* RbGa2I8 (C2/m): r²SCAN+rVV10 magnetic moment per atom 0.0 μB/atom
* monoclinic Cs2Mg2Po3 (C2/m, no. 12): r²SCAN + spin-orbit coupling valence-band spin splitting 0.00 meV, k-linear spin-splitting coefficient of the valence band 0.00 eV Å, CB spin splitting 0.00 meV, conduction-band spin-splitting coefficient α 0.00 eV Å
* tetragonal Y3Rh2Au intermetallic (P4/mmm, no. 123): r2SCAN E_form -0.9 eV atom⁻¹
* Ba2LaCo2TaO8 (P2/m): r2SCAN average spin moment m_s per Co site including the moments it induces 2.84 μB